First-principles data

monoclinic CaCdI4 in P2/m, nanosheet, 3 layers
functional: PBE+D3
E_vac − E_CBM: 3.89 eV